r2SCAN+D3(BJ) predicts that YPd8Cu4 in C2/m has an electronic density of states near the Fermi level (within about 0.4 eV) of 0.754 states/eV per atom.
WC gives orthorhombic silver indium disulfide (remark: doubtful: it includes the strain energy of another functional's geometry) a formation energy of -0.44 eV/atom.
PBEsol+U gives the (001) surface of VO in P4/nmm (13.4 Å film) (remark: doubtful: it includes the strain energy of another functional's geometry) an E<sub>surf</sub> of -2.74 J/m2.
r²SCAN gives tetragonal Al<sub>4</sub>Co<sub>4</sub>Ir<sub>2</sub>NiPtTi<sub>4</sub> in I-42m a mass per unit volume of 9.102 g/cm^3, a mean NN distance of 2.566 angstrom, an a-axis length of 5.988 angstrom, a unit-cell edge length c of 11.94 angstrom, an average distance from Pt to its 8 nearest neighbors of 2.623 angstrom and an average distance from Ni to its 8 nearest neighbors of 2.553 angstrom.